NaScBi2O6 in R3 (-3% biaxial strain in the (0001) plane) was studied in r2SCAN meta-GGA, where its volume equals 13.7 Å³ per atom.
trigonal Mo2RhAl9 in P312 was studied in DFT (PBEsol), where its energy of formation equals -0.29 eV per atom.
Within HSE06 hybrid DFT, tetragonal Ti2Ge in I4/mcm is found to have a density of states within about 0.2 eV of the Fermi level of 0.373 states/eV per atom.
Within DFT (PBEsol), trigonal InSnSb in P3m1 is found to have a density of 6.930 g/cm³, a mean distance to the nearest neighbour of 2.999 Å, a lattice constant a of 4.249 Å, a lattice constant c of 5.445 Å and a mean distance from the In site to its 6 nearest neighbours of 3.096 Å.